Simulation summary

- VGeO4(110) surface in No. 109, 6.6 Å thick film: mBEEF maximum local spin moment 1.217 Bohr magnetons